formula	symmetry	theory	RI (long-wavelength limit)	high-frequency dielectric constant	real refractive index (589 nm)	birefringence Δn at long wavelengths	optical anisotropy Δn (589 nm)	V-number
RbCaGeBr$_5$	C2/c	r²SCAN+rVV10 shifted to the HSE06 gap	1.88	3.52	1.94	0.079	0.095	18
Na5Li3Cl8	R-3m	r²SCAN shifted to the HSE06 gap	1.63	2.64	1.64	0.000	0.000	50